First-principles data

Q: What does PBE give for InBAl4N6 (Cm) (remark: doubtful: it includes the strain energy of another functional's geometry)?
A: The E_f is -0.9 eV/atom.

Task: estimate the LDA result for ScSbSeTe2 (R3m).
Answer: calculated electronic band gap 0.0 eV

Q: What does rev-vdW-DF2 give for trigonal SnTi₂S₆ (P3̄m1, trigonal) (remark: without LO-TO splitting)?
A: The ω_max(Γ) is 369 cm⁻¹.

Q: What does PBE0@PBE give for a sheet of GaN?
A: The E_vac − E_CBM is 2.5 eV.

Q: What does PBEsol give for rhombohedral Cs₄BaBr₆ (R3̄c, rhombohedral)?
A: The atomic volume is 41 A^3/atom.

Q: What does r2SCAN give for tetragonal NbAs (I4₁md, tetragonal) (biaxial ε∥ = +2.4%, (001) plane)?
A: The total energy per atom referenced to zero strain is 18.38 meV/atom and the average in-plane stress (tensile positive) is 7.056 GPa.

Task: estimate the PBE+D3(BJ) result for monoclinic ordered WS₁.₅Se₀.₅ (P2₁/m, monoclinic).
Answer: total-energy difference E − E(ordered Pmm2) -0.276 meV/atom

Q: What does PBE give for Zr5Te2Se2 (C2/m) (-1% biaxial strain in the (100) plane)?
A: The atomic volume is 24 A^3/atom.

Task: estimate the PBE+U result for monoclinic TiVO₄ (P2₁/m, monoclinic) (biaxial ε∥ = -1.5%, (100) plane).
Answer: conduction-band effective mass 1.36 m0

Task: estimate the r2SCAN result for BaSrZrTiO6 (Pmm2) (remark: doubtful).
Answer: shortest O–X distance (X in the first shell) 1.811 Å

Task: estimate the PBEsol result for rhombohedral BaAl₂B₂O₇ (R32, rhombohedral) (biaxial ε∥ = +3%, (0001) plane).
Answer: atomic volume 15 A^3/atom

Q: What does PBE give for orthorhombic W₂MoO₉ (Cmmm, orthorhombic) (remark: doubtful)?
A: The hole effective mass mh* harmonically averaged over directions is 1.857 m0.

Q: What does PBE give for monoclinic Cd₄SSe₂Te (Cm, monoclinic) (under uniaxial strain of -3% in the [010] direction)?
A: The longest Se–neighbour distance in the first coordination sphere is 2.699 Å and the avg. transverse strain εT is 1.000 %.

Q: What does PBEsol+SOC give for cubic BiTe (Fm3̄m, cubic)?
A: The electronic DOS in a window of about ±0.2 eV centered on the Fermi energy is 0.574 states/eV per atom.

Q: What does RPBE give for monoclinic Li₆NbAsO₈ (P2, monoclinic)?
A: The calculated electronic band gap is 3.2 eV.

Q: What does PET-MAD-S 1.6+D3(BJ) (machine-learned potential) give for monoclinic GeSSe (C2/m, monoclinic)?
A: The bulk modulus B is 41 GPa.